{"formula": "dehydrated amorphous SiO2 with strained, exposed Si sites and 1.4 free OH/nm²", "case": "C atom (bonded to 3 H and N; one of 3 alike) of intact adsorbed NMe3, at a coverage of 0.69/nm²", "xc": "PBEsol ΔSCF on r²SCAN+rVV10 geometries", "remark": "its lab check passed, but had no case like this; one small patch, and a learned potential made the glass; the surface is metastable, as it has a lower form", "C 1s XPS peak position on a binding-energy scale zeroed at the adsorbate-free surface's vacuum level and calibrated with one measured line [eV]": 292.30}